Computed values

Q: What does r2SCAN give for KLiZnO2 (#12)?
A: The phonon thermal conductivity κph in the direction where it is highest, from the Boltzmann equation with r2SCAN at 300 K is 6.26 W/(m·K).

Q: What does r2SCAN give for Zn3BeS4 (#121) (temperature: 300, grain: 20)?
A: The phonon thermal conductivity κph in the direction where it is highest, from the Boltzmann equation with r2SCAN at 300 K is 19.65 W/(m·K), the average lattice thermal conductivity κL at 300 K without isotope scattering (Boltzmann transport equation, r2SCAN) is 20.10 W/(m·K), the four-phonon contribution to the total scattering rate of heat-carrying phonons at 300 K (BTE, r2SCAN) is 9.3 %, the phonon mean-free-path at a normalised accumulated thermal conductivity of 0.5 at 300 K (Peierls–Boltzmann equation, r²SCAN) is 249.1 nm, the r2SCAN-BTE κl ∥ a at 300 K is 18.51 W/(m·K) and the κ_lat,b (300 K, BTE, r2SCAN) is 18.51 W/(m·K).